Computed values

When a C_N-C_Si pair in β-Si3N4 (P63/m) (charge +2, spin 1/2, on the N site with 3 Si at a mean 1.73 Å, about Cs symmetry, nucleus: N with 1 C at 1.44 Å and 2 Si at 1.74 Å, 1.44 Å from the atom with the most spin) is calculated with DD-PBE0 on HSE06 geometries, the isotropic ¹⁴N hyperfine coupling a is -6.29 MHz, the axial ¹⁴N hyperfine coupling b (A∥ = a + 2b) is 2.18 MHz, the quadrupole coupling eQVzz/h of ¹⁴N is -3.97 MHz and the net spin on the atom (in its Voronoi cell) is 0.036 electrons.